First-principles data

Task: estimate the harmonic transition-state theory on optB88-vdW//rev-vdW-DF2 result for the elementary step cyclo[CH2CH2CH2CH2CH2CH2]* → cyclo[CH2CH2CH2CH2CH2CH]* + H* on the Mo(321) surface (remark: the same calculation in rev-vdW-DF2 missed its lab check on barriers).
Answer: log₁₀ of the forward rate constant k_f (s⁻¹) at 200 °C 7.0, log₁₀ of the forward rate constant k_f (s⁻¹) at 300 °C 8.0, log₁₀ of the forward rate constant k_f (s⁻¹) at 400 °C 8.8, log10 of the reverse rate constant in s⁻¹ at 300 °C, per site at unit coverages 1.2 and log10 γ at 300 °C, γ = reaction probability per gas-surface collision -1.1

Task: estimate the harmonic transition-state theory on RPBE//rev-vdW-DF2 result for the reaction Mo(HN(CH3)2)N* → MoN* + HN(CH3)2* on Mo/N-terminated β-Mo2N(001) (remark: the program warned about an electronic state).
Answer: log₁₀ of the forward rate constant k_f (s⁻¹) at 200 °C 2.5, log₁₀ of the forward rate constant k_f (s⁻¹) at 300 °C 4.4 and log₁₀ of the forward rate constant k_f (s⁻¹) at 400 °C 5.7

Task: estimate the harmonic transition-state theory on RPBE//rev-vdW-DF2 result for the bond scission of adsorbed CH3CH that gives CH3C* and H* on ruthenium (10-11).
Answer: log₁₀ of the forward rate constant k_f (s⁻¹) at 200 °C 12.8, log₁₀ of the forward rate constant k_f (s⁻¹) at 300 °C 12.9, log₁₀ of the forward rate constant k_f (s⁻¹) at 400 °C 13.0 and log10 of the reverse rate constant in s⁻¹ at 300 °C, per site at unit coverages 5.1

Task: estimate the harmonic transition-state theory on RPBE//rev-vdW-DF2 result for the reaction RhO(MeCp)* → RhO* + (MeCp)* on Rh(111) (remark: close to its periodic image, so may depend on the cell's size; DFT didn't follow the whole path).
Answer: log₁₀ of the forward rate constant k_f (s⁻¹) at 200 °C -2.7, log₁₀ of the forward rate constant k_f (s⁻¹) at 300 °C -0.2, log₁₀ of the forward rate constant k_f (s⁻¹) at 400 °C 1.6 and log10 of the reverse rate constant in s⁻¹ at 300 °C, per site at unit coverages 6.9

Task: estimate the harmonic transition-state theory on r²SCAN+rVV10//rev-vdW-DF2 result for the splitting of the cyclic adsorbate CH2CH2CHCHCH into adsorbed CpH and one hydrogen adatom on the aluminum-terminated (110) facet of Al3Ti (remark: the same calculation in rev-vdW-DF2 missed its lab check on barriers).
Answer: log₁₀ of the forward rate constant k_f (s⁻¹) at 200 °C 3.8, log₁₀ of the forward rate constant k_f (s⁻¹) at 300 °C 5.4, log₁₀ of the forward rate constant k_f (s⁻¹) at 400 °C 6.6 and log10 of the reverse rate constant in s⁻¹ at 300 °C, per site at unit coverages 8.1

Task: estimate the harmonic transition-state theory on rev-vdW-DF2 result for the transfer of one acetylacetonate ligand from adsorbed Ir(acac)3 to the Ir(111) surface to leave adsorbed Ir(acac)2 (acac: acetylacetonate) (remark: this method missed its lab check on barriers; the barrier may be far too high, as the path may not begin at the reactant's lowest pose; DFT didn't follow the whole path).
Answer: log₁₀ of the forward rate constant k_f (s⁻¹) at 200 °C -1.0, log₁₀ of the forward rate constant k_f (s⁻¹) at 300 °C 1.7, log₁₀ of the forward rate constant k_f (s⁻¹) at 400 °C 3.5, log10 of the reverse rate constant in s⁻¹ at 300 °C, per site at unit coverages -7.5 and log10 γ at 300 °C, γ = reaction probability per gas-surface collision -1.3

Task: estimate the harmonic transition-state theory on RPBE//rev-vdW-DF2 result for the bond scission of adsorbed SiH3F that gives SiH3* and F* on tungsten (110) (remark: it probably has a faster way to split).
Answer: log₁₀ of the forward rate constant k_f (s⁻¹) at 200 °C 5.1, log₁₀ of the forward rate constant k_f (s⁻¹) at 300 °C 6.4, log₁₀ of the forward rate constant k_f (s⁻¹) at 400 °C 7.4, log10 of the reverse rate constant in s⁻¹ at 300 °C, per site at unit coverages 9.9 and log10 γ at 300 °C, γ = reaction probability per gas-surface collision 0.0

Q: What does harmonic transition-state theory on rev-vdW-DF2 give for the reaction Sc(CH3)Br2* → ScBr2* + CH3* on Al/Sc-terminated Al3Sc(111) (remark: this method missed its lab check on barriers)?
A: The log₁₀ of the forward rate constant k_f (s⁻¹) at 200 °C is 6.8, the log₁₀ of the forward rate constant k_f (s⁻¹) at 300 °C is 7.9, the log₁₀ of the forward rate constant k_f (s⁻¹) at 400 °C is 8.6 and the log10 of the reverse rate constant in s⁻¹ at 300 °C, per site at unit coverages is 9.4.

Task: estimate the harmonic transition-state theory on rev-vdW-DF2 result for Al(Me-amd)(CH3)* → Al(Me-amd)* + CH3* on the Al/Ni-terminated NiAl(110) surface (Me-amd: N,N'-dimethylacetamidinate) (remark: this method missed its lab check on barriers).
Answer: log₁₀ of the forward rate constant k_f (s⁻¹) at 200 °C 4.1, log₁₀ of the forward rate constant k_f (s⁻¹) at 300 °C 5.6, log₁₀ of the forward rate constant k_f (s⁻¹) at 400 °C 6.7 and log10 of the reverse rate constant in s⁻¹ at 300 °C, per site at unit coverages 10.1

Q: What does harmonic transition-state theory on optB88-vdW//rev-vdW-DF2 give for the reaction CH3NH* → CH3* + NH* on Si-terminated NiSi2(111) (remark: the same calculation in rev-vdW-DF2 missed its lab check on barriers)?
A: The log₁₀ of the forward rate constant k_f (s⁻¹) at 200 °C is -13.8, the log₁₀ of the forward rate constant k_f (s⁻¹) at 300 °C is -9.2, the log₁₀ of the forward rate constant k_f (s⁻¹) at 400 °C is -5.9 and the log10 of the reverse rate constant in s⁻¹ at 300 °C, per site at unit coverages is -8.8.

Q: What does harmonic transition-state theory on optB88-vdW//rev-vdW-DF2 give for the reaction AlHI* → AlH* + I* on Cu(111) (remark: the same calculation in rev-vdW-DF2 missed its lab check on barriers; an adsorbate has partly split)?
A: The log₁₀ of the forward rate constant k_f (s⁻¹) at 200 °C is 12.0, the log₁₀ of the forward rate constant k_f (s⁻¹) at 300 °C is 12.1 and the log₁₀ of the forward rate constant k_f (s⁻¹) at 400 °C is 12.1.

Q: What does harmonic transition-state theory on optB88-vdW//rev-vdW-DF2 give for the dissociation of SiCl2I* into SiCl2* and I* on Si-terminated hexagonal MoSi2(10-11) (remark: the same calculation in rev-vdW-DF2 missed its lab check on barriers; the surface itself rearranges)?
A: The log₁₀ of the forward rate constant k_f (s⁻¹) at 200 °C is 11.6, the log₁₀ of the forward rate constant k_f (s⁻¹) at 300 °C is 11.8, the log₁₀ of the forward rate constant k_f (s⁻¹) at 400 °C is 11.9 and the log10 of the reverse rate constant in s⁻¹ at 300 °C, per site at unit coverages is 4.9.